DFT results

With transition-state theory on optB88-vdW//r2SCAN+rVV10, we obtain for the reaction Mo(NtBu)2(NMe2)2 → Mo(NtBu)2(NMe2)* + NMe2* (Mo(NtBu)2(NMe2)2 = bis(tert-butylimido)bis(dimethylamido)molybdenum) at a full inhibitor layer of 3-hexyne (bound by hexyne → C6H9* + ½ H2; 3.4 per nm²), less one molecule per cell, on clean W(110) surface (1.48 nm² cell, gas at 10 Pa) (remark: not checked against measurements; a higher saddle may lie on the way; the inhibitors move aside, over an unknown barrier; with estimated vibrations) an Arrhenius activation energy at 250 °C, relative to the adsorbed state of 3.88 eV, a log10 k_fwd (k_fwd in s⁻¹, adsorbed reactant) at 250 °C of -28.1 and a base-10 logarithm of the reactive sticking coefficient, 250 °C of -37.8.
With transition-state theory on HSE06-D3(BJ)//r2SCAN+rVV10, we obtain for the reaction N-H* + MoO2Cl2 → N-MoO2Cl* + HCl at a full inhibitor layer of CF3COOH (bound by CF3COOH + NH2* → C2O2F3* + NH3; 3.4 per nm²), less one molecule per cell, on amorphous Si3N4 with 4.3 NH2 and 4.3 NH per 100 Å² of surface (1.16 nm² cell, gas at 10 Pa) (remark: not checked against measurements; its edge-sharing tetrahedra may be unusually reactive; one patch of a glass that a learned potential made; the slab has a lower form; with estimated vibrations) an Arrhenius activation energy at 400 °C, relative to the adsorbed state of 1.03 eV, a log10 k_fwd (k_fwd in s⁻¹, adsorbed reactant) at 400 °C of 5.5, a lg(k_rev/s⁻¹), T = 400 °C of 12.7 and a base-10 logarithm of the reactive sticking coefficient, 400 °C of -4.8.
Calculations on the reaction O-H* + WF6 → O-WF5* + HF at a full inhibitor layer of (dimethylamino)trimethylsilane (bound by SiMe3(NMe2) + H* → SiC3H9* + C2H7N; 2.8 per nm²), less one molecule per cell, on amorphous SiO2 with 4.1 OH per nm² (1.45 nm² cell, gas at 10 Pa) with transition-state theory on rev-vdW-DF2//r2SCAN+rVV10 (remark: not checked against measurements; one patch of a glass that a learned potential made; the slab has a lower form; with estimated vibrations) yield an Arrhenius activation energy at 400 °C, relative to the adsorbed state of 1.01 eV, a log10 k_fwd (k_fwd in s⁻¹, adsorbed reactant) at 400 °C of 3.9, a lg(k_rev/s⁻¹), T = 400 °C of 9.6 and a base-10 logarithm of the reactive sticking coefficient, 400 °C of -10.3.
With transition-state theory on optB88-vdW//r2SCAN+rVV10, we obtain for the reaction Hf(MeCp)2Me(OMe) → Hf(MeCp)2(OMe)* + Me* (Hf(MeCp)2Me(OMe) = methoxo(methyl)bis(methylcyclopentadienyl)hafnium) at a full inhibitor layer of butylphosphonic acid (bound by BuPO3H2 → PC4H10O3* + ½ H2; 5.4 per nm²) on bare Cu(111) (1.48 nm² cell, gas at 10 Pa) (remark: not checked against measurements; a surface atom is drawn up, over an unknown barrier; from a constrained structure, not a true saddle; the inhibitors move aside, over an unknown barrier; the top may be a constrained point on the way into the layer; with estimated vibrations) an Arrhenius activation energy at 250 °C, relative to the adsorbed state of 2.95 eV, a log10 k_fwd (k_fwd in s⁻¹, adsorbed reactant) at 250 °C of -15.7 and a log₁₀ of the forward reaction rate per surface site (s⁻¹) at 250 °C, back reaction ignored of -24.1.
Calculations on the reaction [C2H6N]* + HfCl4 → Cl* + [C2H6N]HfCl3 at a full inhibitor layer of (dimethylamino)trimethylsilane (bound by SiMe3(NMe2) → SiC3H9* + C2H6N*; 1.3 per nm²) on bare C54 TiSi2(001) surface (1.57 nm² cell, gas at 10 Pa) with transition-state theory on rev-vdW-DF2//r2SCAN+rVV10 (remark: not checked against measurements; from a constrained structure, not a true saddle; the slab has a lower form; the top may be a constrained point on the way into the layer; with estimated vibrations) yield an Arrhenius activation energy at 250 °C, relative to the adsorbed state of 0.05 eV, a log10 k_fwd (k_fwd in s⁻¹, adsorbed reactant) at 250 °C of 13.0 and a base-10 logarithm of the reactive sticking coefficient, 250 °C of -0.5.
With transition-state theory on rev-vdW-DF2//r2SCAN+rVV10, we obtain for the reaction Ru(chd)(CO)3 → Ru(chd)(CO)2* + CO* (Ru(chd)(CO)3 = tricarbonyl(1,3-cyclohexadiene)ruthenium) at a full inhibitor layer of butylphosphonic acid (bound by BuPO3H2 → PC4H10O3* + ½ H2; 5.7 per nm²) on clean Ru(0001) surface (1.57 nm² cell, gas at 10 Pa) (remark: not checked against measurements; a surface atom is drawn up, over an unknown barrier; from a constrained structure, not a true saddle; other bonds change too; the reference layer relaxed to a lower form; the top may be a constrained point on the way into the layer; with estimated vibrations) an Arrhenius activation energy at 250 °C, relative to the adsorbed state of 6.18 eV, a log10 k_fwd (k_fwd in s⁻¹, adsorbed reactant) at 250 °C of -49.3 and a base-10 logarithm of the reactive sticking coefficient, 250 °C of -63.5.
With transition-state theory on optB88-vdW//r2SCAN+rVV10, we obtain for the reaction MoCl5 → MoCl4* + Cl* at a full inhibitor layer of trimethoxy(phenyl)silane (bound by SiPh(OMe)3 → SiC8H11O2* + CH3O*; 1.1 per nm²), less one molecule per cell, on clean TiN(100) surface (1.78 nm² cell, gas at 10 Pa) (remark: not checked against measurements; with estimated vibrations) an Arrhenius activation energy at 400 °C, relative to the adsorbed state of 0.80 eV, a log10 k_fwd (k_fwd in s⁻¹, adsorbed reactant) at 400 °C of 7.2, a lg(k_rev/s⁻¹), T = 400 °C of 5.2 and a log₁₀ of the forward reaction rate per surface site (s⁻¹) at 400 °C, back reaction ignored of 4.1.
With transition-state theory on optB88-vdW//r2SCAN+rVV10, we obtain for the reaction O-H* + SiMe3(NMe2) → O-SiMe3* + HNMe2 (SiMe3(NMe2) = (dimethylamino)trimethylsilane) on hydroxylated rutile SnO2(110), with 4.7 terminal OH and 4.7 bridging OH per nm² (1.29 nm² cell, gas at 10 Pa) (remark: r2SCAN+rVV10 missed its lab check on sticking probabilities; a lower path may exist; a lower, reacted state exists; sensitive to the slab's thickness) an Arrhenius activation energy at 250 °C, relative to the adsorbed state of 0.80 eV, a log10 k_fwd (k_fwd in s⁻¹, adsorbed reactant) at 250 °C of 3.6, a lg(k_rev/s⁻¹), T = 250 °C of 2.5 and a base-10 logarithm of the reactive sticking coefficient, 250 °C of -6.2.
Calculations on the reaction [C2F3O2]* + Mo(CO)6 → [C2F3O2]Mo(CO)5* + CO at a full inhibitor layer of CF3COOH (bound by CF3COOH + OH* → C2O2F3* + H2O; 3.6 per nm²), less one molecule per cell, on amorphous Al2O3 with 7.2 OH per nm² (1.11 nm² cell, gas at 10 Pa) with transition-state theory on optB88-vdW//r2SCAN+rVV10 (remark: not checked against measurements; one patch of a glass that a learned potential made; the slab has a lower form; with estimated vibrations) yield an Arrhenius activation energy at 250 °C, relative to the adsorbed state of 1.53 eV, a log10 k_fwd (k_fwd in s⁻¹, adsorbed reactant) at 250 °C of -1.7, a lg(k_rev/s⁻¹), T = 250 °C of 11.1, a log10 of the desorption rate constant of the gaseous product in s⁻¹ at 250 °C of 12.9 and a base-10 logarithm of the reactive sticking coefficient, 250 °C of -7.7.
Calculations on the reaction MoO2Cl2 → MoO2Cl* + Cl* at a full inhibitor layer of butanethiol (bound by BuSH → C4H9S* + H*; 0.8 per nm²) on bare amorphous HfO2 surface (1.19 nm² cell, gas at 10 Pa) with transition-state theory on rev-vdW-DF2//r2SCAN+rVV10 (remark: not checked against measurements; an unconfirmed saddle; one patch of a glass that a learned potential made; with estimated vibrations) yield an Arrhenius activation energy at 400 °C, relative to the adsorbed state of 1.05 eV, a log10 k_fwd (k_fwd in s⁻¹, adsorbed reactant) at 400 °C of 5.4, a lg(k_rev/s⁻¹), T = 400 °C of 4.5 and a log₁₀ of the forward reaction rate per surface site (s⁻¹) at 400 °C, back reaction ignored of 4.1.
Calculations on the reaction [C2H3O2]* + Ru(tmm)(CO)3 → [C2H3O2]Ru(tmm)(CO)2* + CO (Ru(tmm)(CO)3 = tricarbonyl(trimethylenemethane)ruthenium) at a full inhibitor layer of acetic acid (bound by AcOH + OH* → C2H3O2* + H2O; 5.6 per nm²), less one molecule per cell, on Cu2O(100) surface bearing 5.6 bridging OH groups per nm², representing the native oxide of copper (1.43 nm² cell, gas at 10 Pa) with transition-state theory on r2SCAN+rVV10 (remark: not checked against measurements; an unconfirmed saddle; with estimated vibrations) yield an Arrhenius activation energy at 250 °C, relative to the adsorbed state of 2.02 eV, a log10 A (s⁻¹), reaction from the adsorbed state, 250 °C of 12.4, a log10 k_fwd (k_fwd in s⁻¹, adsorbed reactant) at 250 °C of -7.1, a lg(k_rev/s⁻¹), T = 250 °C of 7.7 and a base-10 logarithm of the reactive sticking coefficient, 250 °C of -18.9.
With transition-state theory on r2SCAN+rVV10, we obtain for the reaction [C5H7O2]* + Mo(cht)(CO)3 → [C5H7O2]Mo(cht)(CO)2* + CO (Mo(cht)(CO)3 = tricarbonyl(cycloheptatriene)molybdenum) at a full inhibitor layer of acetylacetone (enol) (bound by Hacac → C5H7O2* + ½ H2; 3.3 per nm²) on clean Mo(110) surface (1.54 nm² cell, gas at 10 Pa) (remark: not checked against measurements; an unconfirmed saddle; with estimated vibrations) an Arrhenius activation energy at 250 °C, relative to the adsorbed state of 2.13 eV, a log10 A (s⁻¹), reaction from the adsorbed state, 250 °C of 9.7, a log10 k_fwd (k_fwd in s⁻¹, adsorbed reactant) at 250 °C of -10.8, a lg(k_rev/s⁻¹), T = 250 °C of 12.0 and a base-10 logarithm of the reactive sticking coefficient, 250 °C of -23.3.
Calculations on the reaction Ru(tmm)(CO)3 → Ru(tmm)(CO)2* + CO (Ru(tmm)(CO)3 = tricarbonyl(trimethylenemethane)ruthenium) at a full inhibitor layer of trimethoxy(propyl)silane (bound by Si(nPr)(OMe)3 + H* → SiC5H13O2* + CH4O; 1.6 per nm²) on amorphous Ta2O5 with 4.7 OH per nm² (1.27 nm² cell, gas at 10 Pa) with transition-state theory on rev-vdW-DF2//r2SCAN+rVV10 (remark: not checked against measurements; an unconfirmed saddle; one patch of a glass that a learned potential made; the slab has a lower form; with estimated vibrations) yield an Arrhenius activation energy at 250 °C, relative to the adsorbed state of 1.68 eV, a log10 k_fwd (k_fwd in s⁻¹, adsorbed reactant) at 250 °C of -3.4, a lg(k_rev/s⁻¹), T = 250 °C of 8.4 and a base-10 logarithm of the reactive sticking coefficient, 250 °C of -16.2.
Calculations on the reaction Si2H6 → SiH2(SiH3)* + H* on clean silicon (100) surface with p(2×2) ordering of buckled dimers (1.18 nm² cell, gas at 10 Pa) with transition-state theory on rev-vdW-DF2//r2SCAN+rVV10 (remark: this method missed its lab check on sticking probabilities; a lower path may exist) yield an Arrhenius activation energy at 250 °C, relative to the adsorbed state of 0.13 eV, a log10 k_fwd (k_fwd in s⁻¹, adsorbed reactant) at 250 °C of 10.1, a lg(k_rev/s⁻¹), T = 250 °C of -2.6 and a log₁₀ of the forward reaction rate per surface site (s⁻¹) at 250 °C, back reaction ignored of 3.7.